| Compound | System | Theory | Remark | Transition level above valence band of amorphous ZrO2 (+1/0) [eV] |
|---|---|---|---|---|
| a-ZrO2/a-Al2O3 interface with a nearby oxygen vacancy | 2.0 Å into the amorphous Al2O3 from interface 2, at a site bonded to 3 Al + 1 Zr | DFT-r2SCAN | one site in one model; a metastable level in HSE06; includes a wider rearrangement of the stack; not converged with the cell's size; the same calculation in HSE06 missed its lab check | 2.75 |